Calculated properties

| Formula | Symmetry | Theory | Density ρ [g/cm3] | Decomposition energy ΔE_d (compound minus competing phases) [meV/atom] | Cohesion energy [eV/atom] | Density of states at the Fermi level [per eV per atom] |
|---|---|---|---|---|---|---|
| Cu2Si2As3P | Cmm2, orthorhombic | r2SCAN meta-GGA | 4.69 | 19 | 3.75 | 0.32 |